Calculated properties

Calculations on Ti3VCo4 in P4/mmm with optPBE-vdW yield a ΔH_f of -0.33 eV atom⁻¹. Calculations on Ge2Bi2Se5 in Cm with HSE06 yield a ΔH_f of -0.26 eV atom⁻¹. With SevenNet-0 (machine-learned potential), we obtain for Pd5Mn2Sb in I4/mmm a ΔH_f of -0.23 eV atom⁻¹. Calculations on TiMoReS6 in Cm with rev-vdW-DF2 yield a ΔH_f of -1.04 eV atom⁻¹. Calculations on SrGeS2 in P4/mmm with LDA yield a ΔH_f of -1.25 eV atom⁻¹. With mBEEF, we obtain for MgCo2In in P4/mmm a ΔH_f of 0.09 eV atom⁻¹. In experiments on RuSi (phase not stated), the formation enthalpy is -84.098 kJ/mol. Calculations on ruthenium monosilicide (RuSi) in P63/mmc with PBEsol yield a ΔH_f of -0.41 eV atom⁻¹. Calculations on C7H6N4Te in P-1 with LDA (remark: doubtful: it includes the strain energy of another functional's geometry) yield a ΔH_f of 0.07 eV atom⁻¹. With r2SCAN-L, we obtain for Li2ThAs2 in P-3m1 a ΔH_f of -1.18 eV atom⁻¹. With PET-OMat-S (machine-learned potential), we obtain for CsRbPdSe2 in C2/m (C2/m-ordered, unlike-pair fraction 36%) a ΔH_f of -0.90 eV atom⁻¹. Calculations on Hf2N2O in I4/mmm with MS0 yield a ΔH_f of -2.37 eV atom⁻¹. With SevenNet-0 (machine-learned potential), we obtain for Cs3Ag3P2 in R-3m a ΔH_f of -0.32 eV atom⁻¹. Calculations on Cd3Zn2STe4 in R3m with MS1 (remark: doubtful: it includes the strain energy of another functional's geometry) yield a ΔH_f of -0.42 eV atom⁻¹. With MS1, we obtain for MgIr2S6 in Cmmm (remark: doubtful: it includes the strain energy of another functional's geometry) a ΔH_f of -0.19 eV atom⁻¹. With HSE06, we obtain for ordered NbSnS3.5Se0.5 in P3m1 (remark: doubtful: it includes the strain energy of another functional's geometry) a ΔH_f of -0.69 eV atom⁻¹. Calculations on RuCoAg2Al6 in P3m1 with r2SCAN yield a ΔH_f of -0.30 eV atom⁻¹. Calculations on HfFe4Pd in F-43m with PET-OMat-S (machine-learned potential) yield a ΔH_f of -0.22 eV atom⁻¹. Calculations on V2AlO6 in C2/m with optPBE-vdW (remark: doubtful: it includes the strain energy of another functional's geometry) yield a ΔH_f of -2.68 eV atom⁻¹. With PBEsol, we obtain for Ba2PtCuAl4 in Amm2 a ΔH_f of -0.52 eV atom⁻¹. Calculations on WAlO4 in Cmmm with r2SCAN+rVV10 yield a ΔH_f of -2.73 eV atom⁻¹. Calculations on FeCo3Ni in P21/m with r2SCAN yield a ΔH_f of -0.03 eV atom⁻¹. Calculations on FeMnPtAu5 in Pmm2 with r2SCAN+rVV10 (remark: doubtful: it includes the strain energy of another functional's geometry) yield a ΔH_f of -0.08 eV atom⁻¹. Calculations on Pd2AuCuSn4 in P312 with r2SCAN+SOC yield a ΔH_f of -0.28 eV atom⁻¹. With r2SCAN+rVV10, we obtain for PtCuAl2 in Cmme a ΔH_f of -0.65 eV atom⁻¹. With r2SCAN, we obtain for PtNi3 in I4/mmm (FM) a ΔH_f of -0.09 eV atom⁻¹. Calculations on Ni3Mg in I4/mmm with MACE-MPA-0 (machine-learned potential) yield a ΔH_f of -0.05 eV atom⁻¹. Calculations on NbW4Cr5 in P4/mmm with PET-OMat-S (machine-learned potential) yield a ΔH_f of 0.02 eV atom⁻¹. Calculations on ScAg2AsS4 in P2/m with PBEsol yield a ΔH_f of -0.65 eV atom⁻¹. Calculations on BaIn2SnO6 in R-3 with r2SCAN+rVV10 (remark: doubtful: it includes the strain energy of another functional's geometry) yield a ΔH_f of -2.17 eV atom⁻¹. With r2SCAN, we obtain for Sc2In2Sb3F3 in C2 a ΔH_f of -1.72 eV atom⁻¹. Calculations on V2Pt3 in Immm with SCAN+rVV10 (remark: doubtful: it includes the strain energy of another functional's geometry) yield a ΔH_f of -0.74 eV atom⁻¹. Calculations on WCo in Pmma with r2SCAN yield a ΔH_f of 0.21 eV atom⁻¹.